{"compound": "WZr2MoSe8", "space_group": "Pmm2, no. 25", "method": "rev-vdW-DF2", "density [g/cm³]": 6.713, "mean distance to the nearest neighbour [Å]": 2.590, "lattice constant a [Å]": 3.457, "lattice constant b [Å]": 12.87, "lattice constant c [Å]": 6.082, "mean distance from Mo to its 6 nearest neighbours [Å]": 2.575}